Formula	Symmetry	Case	Theory	Electron effective mass [mₑ]
Na2GeO3	Cmc21	at 15 GPa	r2SCAN meta-GGA	0.44